First-principles data

## KLi₂As (Pmmn), hole carriers
HSE06 + SOC results
S at carrier concentration 1e+18 cm⁻³ and T = 300 K: 516 uV/K
S at carrier concentration 1e+19 cm⁻³ and T = 300 K: 320 uV/K
S at carrier concentration 1e+20 cm⁻³ and T = 300 K: 140 uV/K
S at carrier concentration 1e+21 cm⁻³ and T = 300 K: 26 uV/K

## calcium triphosphide (CaP₃) (P1̄), hole carriers
HSE06 + SOC results
S at carrier concentration 1e+18 cm⁻³ and T = 300 K: 424 uV/K
S at carrier concentration 1e+19 cm⁻³ and T = 300 K: 234 uV/K
S at carrier concentration 1e+20 cm⁻³ and T = 300 K: 89 uV/K
S at carrier concentration 1e+21 cm⁻³ and T = 300 K: 29 uV/K